formula	space group	system	functional	remark	result
methylated a-SiO2 representing SiOCH, with surface densities of 2.8 nm⁻² for Si-CH3 and 1.4 nm⁻² for OH	-	butylphosphonic acid adsorbed, supercell area of 1.45 nm²	rev-vdW-DF2//r2SCAN+rVV10	not checked against measurements; one patch of a glass that a learned potential made; the slab may have a lower form	adsorption energy of the intact molecule, negative when bound -1.19 eV
OH⁻ attack on a GeH(GeH3)(SiH3)-SiH3 cluster representing SiGe with Ge–Si bond rupture in aqueous medium	-	adduct-free direct pathway, 1 M etchant, 3 added explicit waters	ωB97M-V/SMD//B3LYP-D4	this method missed its lab check; no saddle was found, so a constrained structure stands in for it	Gibbs free energy of the first transition state (Ge–O formation, Ge–Si cleavage and H transfer) relative to the separated reactants at 25 °C 123.4 kJ mol⁻¹
InP	No. 216	uniaxial deformation normal to the (110) planes, Poisson effect suppressed	r2SCAN meta-GGA	-	true tensile stress at 1.2% strain 1.44 GPa; true tensile stress at 3% strain 3.41 GPa; true tensile stress at 6% strain 6.29 GPa; true tensile stress at 9% strain 8.67 GPa; true tensile stress at 12% strain 10.5 GPa; true tensile stress at 15% strain 11.9 GPa
Σ3 (77-5)/(-1 -1 11)[1-10] asymmetric tilt boundary in a diamond-cubic Si bicrystal	-	-	DFT (PBEsol)	not checked against measurements; a lower structure may exist; may not be converged; may depend on the cell's size	separation work 2.39 J/m2
gas-phase dissociation B(allyl)Me2⁺ → BMe2 + allyl⁺	-	-	ωB97M-V//ωB97X-D3(BJ)	not checked against measurements	ΔE of dissociation at 0 K 3.19 eV
exit-channel complex of the gas-phase Hf(CH3O)4 + Al(CH3)3 → Hf(CH3O)3(CH3) + Al(CH3O)(CH3)2 ligand exchange	-	singlet state	ωB97M-V//ωB97X-D3(BJ)	not checked against measurements	enthalpy at 298 K with respect to the infinitely separated reactants -180.4 kJ mol⁻¹
clean (001) surface of monoclinic WO3	-	ordered monolayer of the thiol C6H5F9S (R-SH → RS* + H*, R = 1H,1H,2H,2H-perfluorohexyl, H* on a surface anion), grafting density 3.69 molecules/nm², 2 per simulation cell	optB88-vdW on rev-vdW-DF2 geometries	this kind of calculation missed its lab check; such changes were mostly too negative; protons moved, so the layer isn't quite the equation's product	ΔΦ (vacuum level shift, no band bending) -0.57 eV
a-In–Ga–Zn–O with cation ratio In:Ga:Zn = 1:3:2	-	Ga atom (neighbours O at 1.83, 1.84, 1.85 and 1.87 Å; nearest metal Ga at 3.04 Å; 4.5 Å from the defect) at an O vacancy (charge +1; the missing O was bonded to 2 In and 1 Ga; nearest metals In at 1.6 Å, In at 2.3 Å, Ga at 2.8 Å, Zn at 3.3 Å and Ga at 3.4 Å)	r2SCAN meta-GGA	a learned potential made the glass; this form is never the stable one in HSE06	atomic s spin population ρs in the PAW sphere 0.003 electrons; p-orbital spin population in the atom's PAW sphere 0.003 electrons; on-site d spin population (PAW sphere) 0.001 electrons
N(CH3)2(ads) on Ti5Si3(0001), mixed Si–Ti termination	-	A = 1.44 nm²	optB88-vdW//rev-vdW-DF2	not checked against measurements; the surface itself rearranges; its magnetic state may differ from rev-vdW-DF2's	adlayer formation energy per adsorbate at 4.9 nm⁻², from CH4(g), NH3(g) and H2(g) 0.81 eV
B1 MgO	-	Mg-site vacancy (VMg), charge +2, spin 2, about D4h symmetry, nucleus: Mg with 6 O at 2.07 to 2.14 Å, 2.14 Å from the atom with the most spin, mean of 8 alike	HSE06 hybrid DFT	HSE06, which gave the structure, may spread the hole too far	²⁵Mg quadrupolar coupling constant CQ 2.70 MHz; ηQ 0.08; Voronoi spin population of the atom -0.007 electrons; s contribution to the site's PAW-sphere spin magnetisation -0.001 electrons; p-orbital spin population in the atom's PAW sphere -0.002 electrons; integrated d spin density inside the atomic PAW sphere -0.001 electrons
polar orthorhombic (Pca21) ZrO2 with Ce on 3.12% of the cation sites	-	fully relaxed Zr31CeO64 supercell, one special quasi-random structure	r2SCAN+rVV10	-	⟨Z*⟩ of Ce 5.54 e; ⟨Z*⟩ of Zr 5.39 e; ⟨Z*⟩ of O -2.70 e
sapphire (Al2O3)	-	Si-vacancy pair (SiAl–VAl), charge 0, spin 1, about C1 symmetry, nucleus: Al with 6 O at 1.82 to 2.00 Å, 1.94 Å from the atom with the most spin	PBEsol on HSE06 geometries	-	e²qQ/h of ²⁷Al 3.43 MHz; Voronoi spin population of the atom -0.003 electrons
zero-bias junction of FE ZrO2(001) (Pca2_1) with N-terminated VN(111) on both sides	-	thickness: 8 cation planes, electrodes: VN (B1) strained to the film, model: abrupt single-domain, P reference: cubic fluorite	r2SCAN+rVV10	not checked against measurements	bulk ⟨Δz⟩ (mean out-of-plane polar cation–anion offset) 0.29 Å
prereaction complex for gas-phase formation of Rh(CH2CHCH2)(C2H5)I(CO) from Rh(CH2CHCH2)(CO) and CH3CH2I by oxidative addition (OA)	-	singlet state	ωB97M-V//ωB97X-D3(BJ)	not checked against measurements	enthalpy at 298 K with respect to the infinitely separated reactants -100.6 kJ mol⁻¹
surface dissociation step Al(CH3)F* + * → Al(CH3)* + F* on Al/Co-terminated CoAl(110)	-	-	r2SCAN+rVV10//rev-vdW-DF2	this method puts whole depositions too far uphill; the slab's lower magnetic state isn't used	energy of reaction with all species adsorbed separately 0.39 eV
amorphous InGaZnO4 of low density (5.53 g/cm³)	-	O vacancy (charge +1; the missing O was bonded to 3 In and 1 Ga; nearest metals In at 1.7 Å, Ga at 2.0 Å, In at 2.5 Å, In at 2.5 Å and Zn at 3.3 Å)	LAK on r2SCAN geometries	not checked against measurements; a learned potential made the glass; this form is never the stable one in HSE06	standard deviation of the full EPR spectrum due to In, Ga and H hyperfine splittings 183.4 mT; RMS field spread σB of the whole In, Ga and H EPR hyperfine pattern about its center of gravity (largest single-nucleus contribution excluded) 31.2 mT; spin participation number divided by the number of atoms in the cell (N ≈ 170) 0.060
gas-phase dissociative ionization e⁻ + SnF4(thf) → SnF3(thf)⁺ + F + 2 e⁻	-	thf: tetrahydrofuran	PBE0-D3(BJ)//ωB97X-D3(BJ)	not checked against measurements	minimum energy thermochemically required for the reaction at 0 K 12.03 eV
(Ca, Nb)-codoped GaN in the rocksalt structure (4.17% and 2.08% of cation sites, respectively)	-	fully relaxed Ga45Ca2NbN48 supercell, one special quasi-random structure	DFT (PBEsol)	the same calculation in r2SCAN+rVV10 missed its lab check	energy relative to the wurtzite phase 734.6 meV per formula unit
dissociative electron attachment to gas-phase AsOI yielding I⁻ and AsO	-	-	B2GP-PLYP-D3(BJ)//ωB97X-D3(BJ)	not checked against measurements	minimum energy thermochemically required for the reaction at 0 K -0.75 eV
amorphous In-Ga-Zn oxide (In:Ga:Zn = 5:1:6)	-	Zn atom (neighbours O at 1.93, 1.94 and 2.05 Å; H at 1.66 Å; nearest metal Zn at 2.92 Å; 1.66 Å from the defect) at interstitial H (charge -1; as H on metal; nearest metals Zn at 1.7 Å, In at 2.0 Å, In at 2.6 Å, Zn at 3.0 Å and Ga at 3.1 Å)	HSE06 ΔSCF on r2SCAN geometries	not checked against measurements; a learned potential made the glass; usually not the lowest form at this charge; without the cell's charged background, about 0.2 eV higher per unit of positive charge	Zn 2p XPS binding energy shift vs. the mean over Zn atoms in the defect-free film 0.21 eV
H-covered InP(001)-2×2	-	neutral Zn atom on In's site, one H adsorbed on each dimer, 1.39 nm² slab cell	r2SCAN+rVV10	a carrier lies partly on the slab's underside	avg. Zn-host bond length (Zn in atomic layer 2) 2.44 Å; mean length of the Zn atom's bonds to the host (in the fourth atomic layer) 2.36 Å; mean Zn-host bond distance (Zn in the 6th atomic layer) 2.39 Å; mean length of the Zn atom's bonds to the host (in the eighth atomic layer) 2.38 Å; mean length of the Zn atom's bonds to the host (in the tenth atomic layer) 2.39 Å
4H-SiC	-	substitutional Gd impurity at the C site (GdC), Wyckoff 2a site, 4-fold coordinated by Si, mean neighbour distance 1.89 Å	r2SCAN with HSE06 band edges	a charge may not be stable; such peaks were too low in GaN; this method missed its lab check on levels	peak photon energy emitted if hole capture by the -1 charge state is radiative 2.39 eV
(100) slab in vacuum with 6 cation layers cleaved from bulk α-PbO2-type GeO2 (space group Pbcn)	-	orientation given in the axes of a 4.3 × 5.3 × 4.8 Å cell, both faces clean	r2SCAN+rVV10	not checked against measurements	avg. cation Bader charge, cation layer no. 1 from surface, avg. of both faces 2.46 e; avg. cation Bader charge, cation layer no. 2 from surface, avg. of both faces 2.58 e; avg. cation Bader charge, cation layer no. 3 from surface, avg. of both faces 2.58 e
free pair of neutral iron and strontium atoms	-	lowest electronic state found, unrestricted calculation	scalar-relativistic r2SCAN	-	twice the total spin projection (2S_z) at 0.25 Å 2; twice the total spin projection (2S_z) at 0.3 Å 2; twice the total spin projection (2S_z) at 0.35 Å 0.00; twice the total spin projection (2S_z) at 0.4 Å 4; twice the total spin projection (2S_z) at 0.45 Å 4; twice the total spin projection (2S_z) at 0.5 Å 2